First-principles data

1. Hf2Ni3CuGa2 [P3m1, no. 156], -1.5% uniaxial strain along [0001]: GGA-PBEsol DOS near EF (about ±0.2 eV) 0.468 states/eV per atom, strain energy 2.533 meV atom⁻¹, longitudinal stress in uniaxial tension (+) or compression (−) -3.759 GPa